## hexagonal GaN, pair made of manganese at the gallium position and calcium at the gallium position, charge +1, spin 1, about Cs symmetry, nucleus: Ga with 4 N at 1.93 to 2.07 Å, 3.17 Å from the atom with the most spin
r2SCAN on HSE06 geometries results
⁶⁹Ga quadrupolar coupling constant C$_Q$: 28.8 MHz
spin density integrated over the atom's Voronoi cell: 0.008 electrons

## beta-Ga2O3 [C2/m], W on Ga's site, charge 0, spin 3/2, on the Ga site with 6 O at a mean 2.00 Å, about Cs symmetry, nucleus: Ga with 4 O at 1.83 to 1.87 Å, 3.33 Å from the atom with the most spin
HSE06 results
⁶⁹Ga quadrupolar coupling constant C$_Q$: 18.8 MHz
η: 0.44
spin density integrated over the atom's Voronoi cell: 0.006 electrons
spin-up minus spin-down s occupation in the atom's PAW sphere: 0.003 electrons
spin-up minus spin-down p occupation in the atom's PAW sphere: 0.002 electrons
atomic d spin population ρ$_d$ (PAW sphere): 0.001 electrons